DFT results

Calculations on hexagonal BaCdPoO (space group P6_3mc, hexagonal) with r2SCAN+rVV10 yield a hole mass (in the ab plane) of 0.49 m_e and a hole mass (along c) of 5.1 m_e.
Calculations on trigonal Ba3Bi2 (space group P-3m1, trigonal) with r2SCAN+rVV10 yield a hole mass (in the ab plane) of 0.96 m_e and a hole mass (along c) of 0.13 m_e.
With r2SCAN+rVV10, we obtain for C6H20N2O9Pt (space group P-1) a hole mass (along b) of 15 m_e.
Calculations on orthorhombic In4SnTe7 (space group Pmn2_1, orthorhombic) with r2SCAN+rVV10 yield a hole mass (along a) of 0.85 m_e, a hole mass (along c) of 0.87 m_e and a hole mass (along b) of 14 m_e.
With r2SCAN+U, we obtain for K3HgNi2F9 (space group P-3m1) a hole mass (in the ab plane) of 4.6 m_e and a hole mass (along c) of 4.6 m_e.
Calculations on trigonal Al2MoF9 (space group P-3m1, trigonal) with r2SCAN+U yield a hole mass (in the ab plane) of 8.1 m_e.
Calculations on TlPbPmBr6 (space group P-31c) with r2SCAN+rVV10 yield a hole mass (in the ab plane) of 0.90 m_e and a hole mass (along c) of 1.4 m_e.
Calculations on CsLiCuBr4 (space group P-1) with r2SCAN+rVV10 yield a hole mass (at 20° from [1−10]) of 2.9 m_e, a hole mass (at 14° from [110]) of 4.3 m_e and a hole mass (at 15° from the normal to the ab plane) of 21 m_e.
Calculations on monoclinic SrGaWO5 (space group C2/c, monoclinic) with r2SCAN+U yield a hole mass (along c) of 0.87 m_e, a hole mass (along b) of 25 m_e and a hole mass (normal to the bc plane) of 32 m_e.
Calculations on orthorhombic RbAgBrCl (space group Cmcm, orthorhombic) with r2SCAN+rVV10 yield a hole mass (along c) of 0.47 m_e, a hole mass (along a) of 5.5 m_e and a hole mass (along b) of 8.9 m_e.
Calculations on tetragonal ordered AgIn0.5Al0.5Te2 (space group I-4, tetragonal) with r2SCAN+rVV10 yield a hole mass (in the ab plane) of 0.67 m_e and a hole mass (along c) of 0.52 m_e.
With r2SCAN+rVV10, we obtain for orthorhombic Cs2Sn2O3 (space group Pnma, orthorhombic) a hole mass (along c) of 2.5 m_e, a hole mass (along a) of 3.2 m_e and a hole mass (along b) of 6.7 m_e.
Calculations on BaSeO3 (space group P21/c) with r2SCAN meta-GGA yield a hole mass (at 2° from a) of 2.1 m_e, a hole mass (along b) of 24 m_e and a hole mass (at 2° from the normal to the ab plane) of 39 m_e.
Calculations on triclinic TlOsCl5 (space group P-1, triclinic) with r2SCAN+rVV10 yield a hole mass (along [10−1]) of 1.3 m_e, a hole mass (at 4° from b) of 6.3 m_e and a hole mass (at 21° from [1−11]) of 18 m_e.
Calculations on CsAuPSeS2 (space group C2/m) with r2SCAN+rVV10 yield a hole mass (at 19° from a) of 0.75 m_e, a hole mass (along b) of 1.3 m_e and a hole mass (at 19° from the normal to the ab plane) of 2.7 m_e.
Calculations on monoclinic HgInVCl6 (space group C2, monoclinic) with r2SCAN+U+rVV10 yield a hole mass (at 5° from the normal to the ab plane) of 1.4 m_e, a hole mass (at 5° from a) of 5.5 m_e and a hole mass (along b) of 8.0 m_e.
With r2SCAN+rVV10, we obtain for triclinic C6H10Cl2N2O (space group P-1, triclinic) a hole mass (at 7° from a) of 1.6 m_e, a hole mass (at 19° from [1−10]) of 3.4 m_e and a hole mass (at 13° from the normal to the ab plane) of 6.8 m_e.
Calculations on Ag2CdGeTe2Se2 (space group C2) with r2SCAN+rVV10 yield a hole mass (at 29° from the normal to the bc plane) of 0.64 m_e, a hole mass (along b) of 0.72 m_e and a hole mass (at 29° from c) of 0.98 m_e.
Calculations on monoclinic Ca2LuSbO6 (space group C2/m, monoclinic) with r2SCAN meta-GGA yield a hole mass (at 15° from the normal to the bc plane) of 1.8 m_e, a hole mass (along b) of 1.9 m_e and a hole mass (at 15° from c) of 4.8 m_e.
Calculations on trigonal KCuRe2O8 (space group P-3, trigonal) with r2SCAN meta-GGA yield a hole mass (in the ab plane) of 19 m_e.
Calculations on monoclinic Rb2MgZn2S4 (space group C2/m, monoclinic) with r2SCAN meta-GGA yield a hole mass (at 9° from c) of 0.70 m_e, a hole mass (at 9° from the normal to the bc plane) of 4.5 m_e and a hole mass (along b) of 6.3 m_e.
Calculations on monoclinic SrYAgTe3 (space group P2_1/m, monoclinic) with r2SCAN+rVV10 yield a hole mass (along b) of 0.24 m_e, a hole mass (at 16° from the normal to the bc plane) of 1.3 m_e and a hole mass (at 16° from c) of 4.5 m_e.
With r2SCAN meta-GGA, we obtain for trigonal Ca3ZnGe5O14 (space group P321, trigonal) a hole mass (along c) of 2.0 m_e.
Calculations on tetragonal ZnAu2Br4 (space group I-42m, tetragonal) with r2SCAN+rVV10 yield a hole mass (in the ab plane) of 1.6 m_e and a hole mass (along c) of 1.6 m_e.